Calculations on K2NaBP2 in C2/m with r2SCAN yield a formation energy per atom of -0.54 eV per atom.
Calculations on Al2CS in I-42d with HSE06 yield a volume of 15.2 A^3/atom.
With r2SCAN, we obtain for Cu2GaSe2S in Cc a crystal density of 5.30 g/cm3, a decomposition energy ΔEd (compound minus competing phases) of 0 meV per atom, a cohesive energy (E_coh) of 3.61 eV per atom and a DOS(EF) of 0.50 per eV per atom.
With r2SCAN, we obtain for Sc2PCl2 in P-3m1 a G of 17 GPa and a Young's modulus (Y) of 43 GPa.
With r2SCAN+rVV10, we obtain for PtCd2In in P6_3/mmc a magnetization M of 0.00 μB per atom.
With r2SCAN, we obtain for Ta5Mo4Mn in P4/mmm a crystal density of 13.79 g/cm3, a decomposition energy ΔEd (compound minus competing phases) of 27 meV per atom, a cohesive energy (E_coh) of 6.71 eV per atom and a DOS(EF) of 0.52 per eV per atom.
Calculations on the (10-10) surface of Th2Mn12P7 in P-6 with r2SCAN (remark: on the Mn2P side of (10−10), next to Mn) yield a r2SCAN E_act for NH3_ads dissociation of 0.66 eV, a final-state energy for NH3 dissociation onto adjacent sites (r2SCAN) of -2.26 eV and a r²SCAN transition state energy for dissociative chemisorption of NH3 of -0.352 eV.
With r2SCAN+rVV10, we obtain for CrB-type NdGa a crystal density of 6.83 g/cm3, a decomposition energy ΔEd (compound minus competing phases) of -20 meV per atom and a DOS(EF) of 0.79 per eV per atom.
Calculations on AgCuSnTe3 in Cc with r2SCAN+rVV10 yield a crystal density of 6.12 g/cm3, a decomposition energy ΔEd (compound minus competing phases) of 30 meV per atom and a cohesive energy (E_coh) of 3.18 eV per atom.
With PBEsol, we obtain for Th5OsPt4 in I4/m (compare: mixture) an Eg (PBEsol) of 0.00 eV.
With r2SCAN, we obtain for Ti2V2C3 in R-3m a bulk modulus K of 241 GPa.
With r2SCAN, we obtain for Y6SnS4 in Cmcm a volume of 23.5 A^3/atom.
Calculations on the (11-20) surface plane of Sc4Pd3In in R-3m with the study of adsorption in BEEF-vdW (on RPBE's structures) yield a standard deviation of the hydrogen adsorption energy over the BEEF-vdW ensemble of 0.11 eV, a standard deviation of the oxygen adsorption energy over the BEEF-vdW ensemble of 0.35 eV and a Bayesian error estimate (BEEF-vdW) for the difference in hydrogen and oxygen adsorption energies of 0.25 eV.
With G0W0 with spin-orbit coupling, we obtain for YInSe3 in Cmc2_1 a calculated bandgap energy of 2.54 eV.
With r2SCAN with spin-orbit coupling, we obtain for CuHg2AlTe4 in Pmn2_1 an Eg (r2SCAN+SOC) of 0.52 eV.
With HSE06, we obtain for Na8Tl7Ni8ScF48 in P312 (remark: the magnetic order is undecided) a magnetization M of 0.00 μB per atom.
Calculations on ZnInAlS4 in I-4 with evGW0 yield a calculated bandgap energy of 4.05 eV.
With r2SCAN+rVV10, we obtain for palladium phosphide sulfide in Pbcn a magnetization M of 0.00 μB per atom.
Calculations on InGa2AlO6 in Pna2_1 with HSE06 yield a calculated bandgap energy of 4.23 eV.
Calculations on a neutral La vacancy in LaPtTlH2 in P63/mmc with r2SCAN yield a net magnetic moment of the vacancy supercell relative to the pristine supercell of 0.00 Bohr magnetons.
With r2SCAN, we obtain for the (010) surface plane of ScNiGa2 in Cmcm (no spin) a surface formation energy of 1.46 J/m².
With r2SCAN, we obtain for the (010) surface of Ag2MgSiSe3S in Pc a surface formation energy of 0.28 J/m².
With HSE06, we obtain for Hf2ZrN4 in C2/m a calculated minimum vertical gap between the valence and conduction bands of 1.85 eV and a calculated band gap including spin-orbit coupling of 1.82 eV.
Calculations on the (104) surface of Sc4Ni3Ru in P4/mmm with r2SCAN (remark: on (104)) yield an energy barrier for dissociating gaseous H2S on the surface (r²SCAN) of 0.00 eV.
Calculations on Hf2MoPd in P4/mmm with r2SCAN yield a magnetization M of 0.00 μB per atom.
With r2SCAN+rVV10, we obtain for the (101) surface plane of Rb2Se2S in Cmc2_1 a surface formation energy of 0.31 J/m².
With r2SCAN, we obtain for the (001) surface plane of Y3Ni2Ga9 in Immm (remark: on (001), next to Ga and Y) a r2SCAN E_act for H2_ads dissociation of 0.33 eV, an energy barrier for dissociating gaseous H2 on the surface (r²SCAN) of 0.125 eV, a final-state energy for H2 dissociation onto adjacent sites (r2SCAN) of -0.55 eV and a r²SCAN transition state energy for dissociative chemisorption of H2 of 0.12 eV.
With r2SCAN, we obtain for Lu2Mn2Si2C in C2/m a formation energy per atom of -0.64 eV per atom.
With r2SCAN+rVV10, with faces that a learned potential relaxed and DFT didn't, we obtain for La2ZnO4 in Pnma an E_f (5 nm NP, from slabs relaxed by MLIP, not DFT) of -2.963 eV per atom.
Calculations on Ga2SeS2 in I4_1md with r2SCAN+rVV10 yield an effective static dielectric constant seen by a point charge of 7.6.
Calculations on the (112) surface of ZrCu2Al5 in I4/mmm with r2SCAN yield a vacuum work function of 4.25 eV.
Calculations on hydrogen in an interstitial position (H_i) in U3HfN4 in P2/c with r2SCAN yield an interstitial hydrogen binding energy of -0.22 eV, a relaxation volume of one H interstitial of 4.5 Å^3 and a change in the cell's net magnetic moment due to a single hydrogen interstitial of 1.42 Bohr magnetons.